Calculated properties

Calculations on one H atom on unsupported defective graphene (single C vacancy) (where it lands) with HSE06-D3(BJ) on r2SCAN+rVV10 geometries yield a total spin magnetic moment of 1 μ_B.
Calculations on a Zn atom (bonded to 4 O and 1 H; to 4 O without the defect; 1.97 Å from the defect) at interstitial H (charge -1; as H on metal; nearest metals Zn at 1.8 Å, Zn at 2.0 Å, Ga at 2.0 Å, Ga at 2.8 Å and Zn at 3.1 Å) in amorphous InGaZnO4 cooled from the melt at 3 K/ps with LAK on r2SCAN geometries (remark: such values missed their lab check; a learned potential made the glass; usually not the lowest form at this charge; the sign means little, as η is near 1) yield a ⁶⁷Zn quadrupole coupling constant (C_Q) of 20.9 MHz.
With rev-vdW-DF2, we obtain for Ru(0001) slab carrying adsorbed Ru(cyclo[CH2CHCHCHCHCH]) (remark: this method missed its lab check) a ΔE_f (vs. Ru(s), CH4(g), H2(g)) of 5.75 eV.
With HSE06-D3(BJ)//r2SCAN+rVV10, we obtain for the etch step (*Ge)2(*GeH)Si(OH) + HF(g) → (*Ge)2(*GeH)SiF + H2O(g) (HF replacing OH) on Si0.5Ge0.5(100) surface with OH on the Si atom and H on the Ge atom of every dimer, on alternating sides of the dimer row (at the Si that starts bonded to O at 1.66, Ge at 2.39, Ge at 2.39 and Ge at 2.46 Å, whose 1.66 Å bond breaks, 1.22 nm² cell) (remark: its k-points omit Γ, so the gap may be too wide; one random arrangement of the alloy) a vacuum-aligned lowest unoccupied level of the product slab, free of gaseous products of -3.34 eV.
Calculations on the polar dissociation of an isolated Mo(CO)(PH3) molecule to Mo(PH3)⁻ and CO⁺ by electron impact with B2GP-PLYP-D3(BJ)//ωB97X-D3(BJ) (remark: not checked against measurements; a ground state's spin is unsure; the neutral has a lower form) yield a thermodynamic threshold energy at 0 K of 15.45 eV.
Calculations on the reaction O-H* + Hf(NMe2)4 → O-Hf(NMe2)3* + HNMe2 (Hf(NMe2)4 = tetrakis(dimethylamido)hafnium) at a full inhibitor layer of trimethoxy(phenyl)silane (bound by SiPh(OMe)3 + H* → SiC8H11O2* + CH4O; 2.5 per nm²) on a-HfO2 with a surface OH coverage of 6.7 per nm² (1.19 nm² cell) with ωB97M-V//r2SCAN+rVV10 (remark: not checked against measurements; from a constrained structure, not a true saddle; one patch of a glass that a learned potential made) yield a saddle-point energy relative to the isolated reactants of 3.35 eV, a barrier height measured from the adsorbed state of 4.34 eV and a ΔE‡ shift of the TS level by the inhibitor (inhibited − uninhibited, best site on each) of 5.48 eV.
With r2SCAN+rVV10, we obtain for the reaction [C6H4N3]* + MoCl5 → Cl* + [C6H4N3]MoCl4 at a full inhibitor layer of benzotriazole (bound by benzotriazole + OH* → C6H4N3* + H2O; 2.1 per nm²), less one molecule per cell, on amorphous SiO2 with 4.1 OH per nm² (1.45 nm² cell) (remark: not checked against measurements; from a constrained structure, not a true saddle; one patch of a glass that a learned potential made; the reference layer relaxed to a lower form; the slab has a lower form) a saddle-point energy relative to the isolated reactants of 0.92 eV and a barrier height measured from the adsorbed state of 1.91 eV.
With DFT-r2SCAN, we obtain for 90° Shockley partials in BN [F-43m, cubic] (Burgers vector 1/6⟨112⟩, line along ⟨110⟩, glide plane (111), lowest core structure found, dipole array with cores 12 Å apart) (remark: not checked against measurements; a split core, whose energy depends on the cell) a mean core energy of the B and N cores for a core radius of one Burgers vector of 1.037 eV/Å and a total energy per unit length of dislocation line, E_core + E_el + E_SF, B/N core average of 2.147 eV/Å.
With scalar-relativistic MP2, we obtain for an isolated pair of neutral B and Se atoms (lowest electronic state found, relative to the separate atoms) (remark: not checked against measurements) an interaction energy at a separation of 0.8 Å of 81.38 eV, an interaction energy at a separation of 0.9 Å of 51.07 eV, an interaction energy at a separation of 1 Å of 30.66 eV, an interaction energy at a separation of 1.1 Å of 16.82 eV, an interaction energy at a separation of 1.2 Å of 7.679 eV and an interaction energy at a separation of 1.3 Å of 1.846 eV.
With r2SCAN+rVV10//rev-vdW-DF2, we obtain for the reaction Cu(Me-amd)* + H* → Cu* + HMe-amd* on Al-terminated θ-CuAl2(001) (HMe-amd: N,N'-dimethylacetamidine, Me-amd: N,N'-dimethylacetamidinate) (remark: this method puts whole depositions too far uphill; the surface itself rearranges) a Δ_rE for separately adsorbed species of -0.40 eV.
Calculations on the 13 non-hydroxyl O atoms (those within 4 Å of the defect) at interstitial H (charge +1; as a hydroxyl; nearest metals Ga at 2.5 Å, Zn at 2.5 Å, Zn at 2.6 Å, Zn at 2.7 Å and In at 2.8 Å) in amorphous mixed oxide of indium, gallium and zinc in the atomic proportions 1:1:4 with DFT-r2SCAN (remark: not checked against measurements; a learned potential made the glass; without the cell's charged background, about 0.2 eV higher per unit of positive charge) yield an average defect-induced change in the initial-state O 1s binding energy of the same atoms of 0.07 eV.
Calculations on gas-phase InI3 fragmenting into InI2 and atomic iodine with PBE0-D3(BJ)//ωB97X-D3(BJ) (remark: not checked against measurements) yield a dissociation energy at 0 K of 2.54 eV.
Calculations on Pd substituting for Ru at the unstable stacking fault for [001] slip on the (110) plane of RuAl [Pm-3m, cubic] with DFT-r2SCAN (remark: this method probably overstates the magnetism) yield a magnetic moment of Pd at the site nearest the fault plane of 0.01 μ_B and a magnetic moment of Pd far from the fault of 0.00 μ_B.
With PBE0-D3(BJ), we obtain for the gas-phase reaction BiH2(NiPr2) → BiH2(NHiPr) + propene (remark: not checked against measurements) a one-step activation enthalpy at 298 K of 241.0 kJ/mol and a Δ‡S (one step, 298 K, 1 bar) of 9 J/(mol K).
With DFT-r2SCAN, we obtain for an In atom (bonded to 5 O; to 4 O without the defect; 2.66 Å from the defect) at interstitial H (charge -1; as a hydroxyl; nearest metals Zn at 2.6 Å, In at 2.6 Å, In at 2.7 Å, Ga at 3.0 Å and Ga at 3.1 Å) in amorphous mixed oxide of indium, gallium and zinc in the atomic proportions 1:3:2 (remark: such values missed their lab check, which had only other elements; a learned potential made the glass; metals trap two of the electrons, and in HSE06 such forms are almost never as stable as charge +1) a ¹¹⁵In nuclear quadrupole coupling constant (C_Q) of -295 MHz and a η (EFG) of 0.18.
Calculations on interstitial H near the interface of amorphous Al2O3 on amorphous In3GaZn2O8 (3.2 Å into the amorphous Al2O3 from interface 1, bonded to 1 O at charge +1, bonded to 3 Al at charge -1) with HISS (remark: one site in one model; a metastable level in HSE06; the same calculation in HSE06 missed its lab check) yield an E(0/-1) − E_V, with E_V of amorphous In3GaZn2O8 of 2.77 eV.